| Compound | System | Theory | Remark | Result |
|---|---|---|---|---|
| hydrogen interstitial (H_i) in amorphous InGaZnO4 | per-site values, averaged | DD-PBE0 + transition-state theory with r2SCAN prefactors | a learned potential made the glass; not checked against measurements; only 18 of 64 sites gave a value; in r2SCAN it would probably ionise first at some sites; a larger cell would probably lower r2SCAN's barrier at most sites | log10 of the hop rate (s⁻¹) for the lowest-barrier jump of metal-bound H to form a hydroxyl, charge state -1, 100 °C -3.0; log10 of the hop rate (s⁻¹) for the lowest-barrier jump of metal-bound H to form a hydroxyl, charge state -1, 250 °C 1.7; log10 of the hop rate (s⁻¹) for the lowest-barrier jump of metal-bound H to form a hydroxyl, charge state -1, 400 °C 4.3 |
| amorphous SiO2 with 4.1 OH per nm² | RuO4 adsorbed, 1.45 nm² cell | r2SCAN+rVV10 | not checked against measurements; one patch of a glass that a learned potential made; the slab has a lower form | adsorption energy for molecular (undissociated) adsorption, negative if favorable -0.64 eV |